DFT results

formula, symmetry, system, theory, remark, result
WMoN2, P-6m2, -, DFT (PBEsol), -, density of states within about 0.4 eV of the Fermi energy 0.457 states/eV per atom
NbW2C3, P-6m2, P3m1 atomic arrangement with 33% mixed pairs, WC, doubtful, density of states within about 0.4 eV of the Fermi energy 0.306 states/eV per atom
Hf2Ta3V2C7, R3m, biaxially strained by -1.2% in the (0001) plane, DFT (PBE), -, density of states within about 0.4 eV of the Fermi energy 0.342 states/eV per atom
LuVAg, Fmm2, on the lattice of LuVCd, revPBE, -, density of states within about 0.4 eV of the Fermi energy 0.919 states/eV per atom; maximum local spin moment 2.720 Bohr magnetons
Cu7MnAs4, P-42m, pressure: 1 GPa, DFT (PBE), -, density of states within about 0.4 eV of the Fermi energy 0.350 states/eV per atom; spin polarization P close to the Fermi level 27.11 %; maximum local spin moment 2.834 Bohr magnetons
SnPbSi4Ge6, Pm, biaxially strained by -1.5% in the (010) plane, optB88-vdW, -, density of states within about 0.4 eV of the Fermi energy 0.056 states/eV per atom; strain energy 4.708 meV per atom; mean in-plane stress (negative in compression) -1.983 GPa
Sn, Pm-3m, -, DFT (PBEsol), -, density of states within about 0.4 eV of the Fermi energy 0.550 states/eV per atom; maximum zone-centre phonon frequency ω_max of the modelled cell 118.2 1/cm
LaNi2Zn, P6_3/mmc, biaxially strained by +1.5% in the (10-10) plane, DFT (PBE), -, density of states within about 0.4 eV of the Fermi energy 0.680 states/eV per atom; strain energy 3.214 meV per atom; mean in-plane stress (negative in compression) 2.158 GPa
W3MoGeSi7, Pm, -2% biaxial strain in the (010) plane, DFT (PBEsol), -, density of states within about 0.4 eV of the Fermi energy 0.125 states/eV per atom; strain energy 20.80 meV per atom; mean in-plane stress (negative in compression) -12.86 GPa
Fe5ZnO8, F-43m, -, DFT (PBEsol), not the ground state, density of states within about 0.4 eV of the Fermi energy 0.751 states/eV per atom; spin polarization P close to the Fermi level -94.46 %; maximum local spin moment 3.365 Bohr magnetons
Li8WO6, R-3, biaxially strained by +3% in the (0001) plane, r2SCAN meta-GGA, doubtful, density of states within about 0.4 eV of the Fermi energy 0.449 states/eV per atom
MoReS2Se2, P3m1, -, DFT (PBE), -, density of states within about 0.4 eV of the Fermi energy 0.459 states/eV per atom; spin polarization P close to the Fermi level 5.72 %; maximum local spin moment 0.253 Bohr magnetons
Hf2CN, Pm, -, DFT (PBE), -, density of states within about 0.4 eV of the Fermi energy 0.224 states/eV per atom
CoPdNi2Si8, Cm, biaxially strained by +0.8% in the (001) plane, rev-vdW-DF2, -, density of states within about 0.4 eV of the Fermi energy 0.220 states/eV per atom
FeCoSi4, Fd-3m, -, r2SCAN meta-GGA, -, density of states within about 0.4 eV of the Fermi energy 0.529 states/eV per atom; total energy with respect to the R-3m-ordered phase 0.564 meV per atom
Fe3Pd4Ni2Si3, P-3m1, cell parameters taken from Fe3Co4Ni2Si3, DFT (PBE), "doubtful: the average over energy may be far from the value at the Fermi level itself, and can even change the other way", density of states within about 0.4 eV of the Fermi energy 0.697 states/eV per atom
Au2O3Cl, R-3m, -, SCAN, doubtful, density of states within about 0.4 eV of the Fermi energy 0.805 states/eV per atom
ordered Y5Ge1.5Si1.5, P-62m, -0.75% uniaxial strain parallel to [0001], DFT (PBEsol), "doubtful: the average over energy may be far from the value at the Fermi level itself, and can even change the other way", density of states within about 0.4 eV of the Fermi energy 0.664 states/eV per atom
ordered Mo0.375W0.625N, C2/m, +2.4% uniaxial strain parallel to [001], DFT (PBE), -, density of states within about 0.4 eV of the Fermi energy 0.465 states/eV per atom; strain energy 12.24 meV per atom; applied uniaxial stress (σ > 0 for tension) 16.13 GPa
rhombohedral elemental bismuth, -, -, DFT-LDA, -, density of states within about 0.4 eV of the Fermi energy 0.193 states/eV per atom
Hf2ZrNbO8, Amm2, under +3% shear between [001] and [010], r2SCAN meta-GGA, doubtful, density of states within about 0.4 eV of the Fermi energy 0.301 states/eV per atom
Nb4AlC3 MAX phase, -, -, DFT (PBEsol), -, density of states within about 0.4 eV of the Fermi energy 0.303 states/eV per atom
Nb6WC2O5, P3m1, on the lattice of Nb6WC2N5, DFT (PBEsol), -, density of states within about 0.4 eV of the Fermi energy 0.412 states/eV per atom
VMn3O8, Pmmm, "+1.5% equibiaxial strain in (010), other strain components zero", DFT-LDA, -, density of states within about 0.4 eV of the Fermi energy 0.354 states/eV per atom; spin polarization P close to the Fermi level 9.55 %; maximum local spin moment 2.557 Bohr magnetons